Calculated properties

| Formula | System | Functional | Remark | Equilibrium trap charge state with E_F at E_v of a-InGaZnO₄ [e] | Stable charge q with the Fermi energy at the amorphous InGaZnO₄ conduction-band edge [e] |
|---|---|---|---|---|---|
| vacant O site near the boundary between non-crystalline SiO₂ and non-crystalline InGaZnO₄ (model 2) | d_int = 3.2 Å (in a-InGaZnO₄, from interface #1) | r²SCAN | one site in one model; shallow levels aren't counted; a nearby site is lower; a lower state of another sort isn't counted; a lower structure may be missing | 2 | 0.00 |